Calculated properties

Calculations on KSmHP3O10 [P-1] (at T = 300 K) with r²SCAN yield a lattice thermal conductivity of 1.3 W/(m K), an isotopically pure lattice thermal conductivity of 1.3 W/(m K), a lattice thermal conductivity in 100 nm grains of 1.1 W/(m K), a lattice thermal diffusivity of 0.66 mm²/s, an isochoric heat capacity of 1.97 MJ/(m³ K) and a heat capacity weighted anharmonic linewidth percent of frequency of 3.3.